DFT results

| compound | symmetry | system | functional | E_vac − E_VBM [eV] |
|---|---|---|---|---|
| KLi₂SbSe₄(100) | I4̄2m | 7.0 Å slab | HSE06 | 6.38 |
| CsNa₂Bi(110) | Fm3̄m | 11.5 Å slab | LDA | 2.72 |